Computed values

Compound & System & Theory & Remark & Result \\
\hline
clean Ru(0001) & reaction [C6H13S]* + Ru(EtCp)2 → EtCp* + [C6H13S]Ru(EtCp) (Ru(EtCp)2 = bis(ethylcyclopentadienyl)ruthenium) at a full inhibitor layer of hexanethiol (bound by HexSH → C6H13S* + ½ H2; 5.7 per nm²), less one molecule per cell,, 1.57 nm² supercell, gas pressure 10 Pa & transition-state theory on r2SCAN+rVV10 & not checked against measurements; an inhibitor lifts off the surface, over an unknown barrier; from a constrained structure, not a true saddle; includes a rearrangement of the surface; the top may be a constrained point on the way into the layer; with estimated vibrations & log10 of the rate constant of the reaction from the adsorbed state in s⁻¹ (250 °C) -19.4 \\
amorphous HfO2 with 6.7 OH per nm² & reaction [C6H6N]* + Hf(NO3)4 → NO3* + [C6H6N]Hf(NO3)3 at a full inhibitor layer of aniline (bound by aniline + OH* → C6H6N* + H2O; 4.2 per nm²), 1.19 nm² cell, gas at 10 Pa & transition-state theory on optB88-vdW//r2SCAN+rVV10 & not checked against measurements; from a constrained structure, not a true saddle; one patch of a glass that a learned potential made; the true top may be higher; with estimated vibrations & log10 of the rate constant of the reaction from the adsorbed state in s⁻¹ (250 °C) -4.0; log10 of the reverse rate constant in s⁻¹ (250 °C) -4.2; log10 of the reaction probability per collision (250 °C) -16.1 \\
amorphous Al2O3 film surface with an areal OH density of 7.2/nm² & reaction O-H* + AlMe2(OiPr) → O-AlMe2* + iPrOH (AlMe2(OiPr) = isopropoxodimethylaluminium) at a full inhibitor layer of aniline (bound by aniline + OH* → C6H6N* + H2O; 4.5 per nm²), less one molecule per cell,, 1.11 nm² supercell, gas pressure 10 Pa & transition-state theory on rev-vdW-DF2//r2SCAN+rVV10 & not checked against measurements; from a constrained structure, not a true saddle; one patch of a glass that a learned potential made; the slab has a lower form; the top may be a constrained point on the way into the layer; with estimated vibrations & log10 of the rate constant of the reaction from the adsorbed state in s⁻¹ (250 °C) 0.8 \\
pristine TiN(100) & reaction [C6H6N]* + RuCpEt(CO)2 → [C6H6N]Ru(C5H5)Et(CO)* + CO (RuCpEt(CO)2 = dicarbonyl(cyclopentadienyl)(ethyl)ruthenium) at a full inhibitor layer of aniline (bound by aniline → C6H6N* + ½ H2; 4.5 per nm²), less one molecule per cell,, 1.78 nm² supercell, gas pressure 10 Pa & transition-state theory on optB88-vdW//r2SCAN+rVV10 & not checked against measurements; from a constrained structure, not a true saddle; with estimated vibrations & log10 of the rate constant of the reaction from the adsorbed state in s⁻¹ (250 °C) -19.7 \\
β-Si3N4(0001) with 6.0 OH and 6.0 NH per nm², carrying the product of Ru(chd)(CO)3 → Ru(chd)(CO)2* + CO & reaction Ru(chd)(CO)2* + H2 → Ru(chd)(CO)(H2)* + CO, 1.50 nm² supercell, gas pressure 10 Pa & transition-state theory on ωB97M-V//r2SCAN+rVV10 & not checked against measurements; the reference surface relaxed to a lower form; the slab has a lower form; with estimated vibrations & log10 of the rate constant of the reaction from the adsorbed state in s⁻¹ (250 °C) -3.3 \\
AlN(0001), with NH2 on three in four of the top Al atoms and NH3 on the rest, carrying the product of N-H* + MoO2(acac)2 → N-MoO(OH)(acac)2* & reaction MoO(OH)(acac)2* + H2 → (MoO(OH)(acac)2·H2)* (with its H-H bond parted), 1.00 nm² supercell, gas pressure 10 Pa & transition-state theory on optB88-vdW//r2SCAN+rVV10 & not checked against measurements; the path was followed in a higher electronic state; the polar slab has an unscreened field; the precursor's own reaction is doubtful; the reference surface relaxed to a lower form; with estimated vibrations & log10 of the rate constant of the reaction from the adsorbed state in s⁻¹ (250 °C) -4.1 \\
clean W(110) & reaction Hf(NMe2)4 → Hf(NMe2)3* + NMe2* (Hf(NMe2)4 = tetrakis(dimethylamido)hafnium) at a full inhibitor layer of (dimethylamino)dimethyl(octyl)silane (bound by SiMe2(nOct)(NMe2) → SiC11H26N* + CH3*; 1.3 per nm²), 1.48 nm² supercell, gas pressure 10 Pa & transition-state theory on rev-vdW-DF2//r2SCAN+rVV10 & not checked against measurements; an unconfirmed saddle; its electronic state is in doubt; the inhibitors move aside, over an unknown barrier; with estimated vibrations & log10 of the rate constant of the reaction from the adsorbed state in s⁻¹ (250 °C) -11.2 \\
amorphous SiO2 with 4.1 OH per nm² & reaction O-[C5H10F3Si]* + HfCl4 → O-HfCl3* + [C5H10F3Si]Cl at a full inhibitor layer of (dimethylamino)dimethyl(3,3,3-trifluoropropyl)silane (bound by SiMe2(C2H4CF3)(NMe2) + H* → SiC5H10F3* + C2H7N; 2.1 per nm²), 1.45 nm² cell, gas at 10 Pa & transition-state theory on HSE06-D3(BJ)//r2SCAN+rVV10 & not checked against measurements; one patch of a glass that a learned potential made; the slab has a lower form; with estimated vibrations & log10 of the rate constant of the reaction from the adsorbed state in s⁻¹ (250 °C) -6.9 \\
SiC (4H polytype, (0001) surface, one OH bound to each top Si) & reaction O-H* + Ru(dmbd)(CO)3 → O-Ru(CO)3(dmbd·H)* (Ru(dmbd)(CO)3 = tricarbonyl(2,3-dimethylbutadiene)ruthenium), 0.98 nm² supercell, gas pressure 10 Pa & transition-state theory on ωB97M-V//r2SCAN+rVV10 & r2SCAN+rVV10 missed its lab check on sticking probabilities; on the hexagonally stacked one of this polytype's two terraces; with estimated vibrations & log10 of the rate constant of the reaction from the adsorbed state in s⁻¹ (250 °C) -9.3 \\
amorphous WO3 with 4.1 OH per nm² (a model of tungsten's native oxide), carrying the product of O-H* + MoO2Br2 → O-MoO2Br* + HBr & reaction MoO2Br* + H2 → MoHOBr(OH)*, 1.46 nm² cell, gas at 10 Pa & transition-state theory on ωB97M-V//r2SCAN+rVV10 & not checked against measurements; one patch of a glass that a learned potential made; with estimated vibrations & log10 of the rate constant of the reaction from the adsorbed state in s⁻¹ (250 °C) -4.5 \\
amorphous Ta2O5 film surface with an areal OH density of 4.7/nm² & reaction Mo(MeCp)(CO)2(NO) → Mo(CO)2(NO)* + MeCp* (Mo(MeCp)(CO)2(NO) = dicarbonyl(methylcyclopentadienyl)(nitrosyl)molybdenum), 1.27 nm² supercell, gas pressure 10 Pa & transition-state theory on ωB97M-V//r2SCAN+rVV10 & r2SCAN+rVV10 missed its lab check on sticking probabilities; one patch of a glass that a learned potential made; the saddle may be that of another motion; the slab has a lower form; with estimated vibrations & log10 of the rate constant of the reaction from the adsorbed state in s⁻¹ (250 °C) -7.5 \\
hydroxylated monoclinic ZrO2(-111), with 4.5 bridging OH per nm² & reaction O-H* + HfCl4 → O-HfCl3* + HCl at a full inhibitor layer of (dimethylamino)trimethylsilane (bound by SiMe3(NMe2) + H* → SiC3H9* + C2H7N; 3.0 per nm²), 1.33 nm² cell, gas at 10 Pa & transition-state theory on optB88-vdW//r2SCAN+rVV10 & not checked against measurements; from a constrained structure, not a true saddle; the top may be a constrained point on the way into the layer; with estimated vibrations & log10 of the rate constant of the reaction from the adsorbed state in s⁻¹ (250 °C) -4.4 \\
clean Mo(110) & reaction MoO2Cl2 → MoO2Cl* + Cl* at a full inhibitor layer of octylphosphonic acid (bound by OctPO3H2 → PC8H18O3* + ½ H2; 5.9 per nm²), 1.54 nm² supercell, gas pressure 10 Pa & transition-state theory on optB88-vdW//r2SCAN+rVV10 & not checked against measurements; from a constrained structure, not a true saddle; its electronic state is in doubt; the inhibitors move aside, over an unknown barrier; the top may be a constrained point on the way into the layer; with estimated vibrations & log10 of the rate constant of the reaction from the adsorbed state in s⁻¹ (400 °C) -40.4 \\
clean Cu(111) & reaction [C5HF6O2]* + HfCl4 → Cl* + [C5HF6O2]HfCl3* at a full inhibitor layer of hexafluoroacetylacetone (enol) (bound by Hhfac → C5HO2F6* + ½ H2; 2.7 per nm²), 1.48 nm² supercell, gas pressure 10 Pa & transition-state theory on rev-vdW-DF2//r2SCAN+rVV10 & not checked against measurements; a higher saddle may lie on the way; from a constrained structure, not a true saddle; the top may be a constrained point on the way into the layer; with estimated vibrations & log10 of the rate constant of the reaction from the adsorbed state in s⁻¹ (250 °C) 6.5; log10 of the reaction probability per collision (250 °C) -8.1 \\
NiSi(010) (bare, space group Pnma, shortest axis b) & reaction MoO2Cl2 → MoO2Cl* + Cl* at a full inhibitor layer of butanethiol (bound by BuSH → C4H9S* + H*; 4.4 per nm²), less one molecule per cell,, 1.13 nm² supercell, gas pressure 10 Pa & transition-state theory on rev-vdW-DF2//r2SCAN+rVV10 & not checked against measurements; from a constrained structure, not a true saddle; the reference layer relaxed to a lower form; the slab has a lower form; the top may be a constrained point on the way into the layer; with estimated vibrations & log10 of the rate constant of the reaction from the adsorbed state in s⁻¹ (400 °C) 10.1 \\